Computed values

Crystal, Symmetry, System, Theory, Remark, Net spin moment of the cell [μB], Largest spin moment on one atom [μB]
In6PAs5, R3, "neutral As-on-In antisite (site 4 of 4), 48-atom cell", HLE17, -, 0.015, 0.002
Sc2ZnSnN4, "Pm, #6", "neutral V_N defect (next to 3 Sc and 1 Sn), 32-atom simulation cell", DFT-PBEsol, "doubtful: the moment doesn't fit the electron count, so bands are partly filled on this k-mesh", 0.824, 0.052
CdI3, "C2, #5", "Se_I defect (site 2 of 4), 1 in every 36 substituted", DFT-r2SCAN, -, 1, 0.596
BaNbO3, "P6_3/mmc, #194", "substitutional vanadium on the Nb site, 1 in every 8 substituted", DFT-r2SCAN, "doubtful: the moment doesn't fit the electron count, so bands are partly filled on this k-mesh", 2.406, 1.994
TlNiGaF6, "P312, #149", "neutral V_F defect, 27-atom simulation cell", DFT-r2SCAN, -, 5, 1.758
La2TaNbO8, "P2, #3", "P_O defect (site 1 of 4), doped with 12.5% phosphorus", rSCAN, -, 1, 0.380
TlCr5S8, C2/m, "neutral Cr vacancy (site 2 of 3), 28-atom cell", DFT-PBEsol, not the ground state; doubtful: it relaxed to a cell whose proportions differ from the given one's by over 8%, 24, 2.645
hexagonal delafossite ScCuO2, -, "substitutional vanadium on the Sc site, 1 in every 8 substituted", DFT-PBEsol, -, 2, 1.585